First-principles data

| compound | system | method | remark | result |
|---|---|---|---|---|
| wurtzite GaN alloyed with Sc at 16.7% of the cation sites | (0001) film, in-plane biaxial strain +2%, a single quasi-random Ga<sub>40</sub>Sc<sub>8</sub>N<sub>48</sub> configuration, best (lowest) unconstrained path found for reversing P in 48 f.u. | r²SCAN+rVV10 | - | saddle-point volume per cation site 24.32 Å^3; (c/a)_TS 1.563; calculated bandgap (at the transition state) 2.2 eV |
| Mo_Sc in ScSi(010) (Sc-terminated, top-plane site) | axes c < a < b | BEEF-vdW on rescaled rev-vdW-DF2 geometries | the same calculation in rev-vdW-DF2 missed its lab check on pure metals | Mo-for-Sc substitution energy vs. solid molybdenum and scandium 1.72 eV |
| interstitial hydrogen impurity just beneath the (110) face of molybdenum | 8 H* per cell, areal density 14.3 nm⁻², weakest-binding one moved to its minimum-energy site in the first 2.15 Å under the surface, other H* staying adsorbed | BEEF-vdW on rescaled rev-vdW-DF2 geometries | the same calculation in rev-vdW-DF2 missed its lab check on pure metals | ΔE vs. H(ads) 1.07 eV |
| the aqueous cleavage of the Ge-Cl bond of Ge(OH)3-Cl by HF with H3O⁺ | 3 further explicit waters, etchant at 1 mol/L, its parts already together, associative path | LC-ωPBE-D3(BJ)/SMD//B3LYP-D4 | this method missed its lab check | reactant-complex free energy at 25 °C, referenced to the free reactants 28.3 kJ/mol; Gibbs free energy of the first transition state (Ge-F bond formation and H transfer) relative to the separated reactants at 25 °C 33.6 kJ/mol; Gibbs free energy of the intermediate (adduct) relative to the separated reactants at 25 °C 28.5 kJ/mol; G<sub>rel</sub>(TS2) at 25 °C (Ge–Cl bond rupture, isolated reactants = 0) 53.3 kJ/mol; G<sub>rel</sub> of the product complex (25 °C, reference: infinitely separated reactants) 48.7 kJ/mol |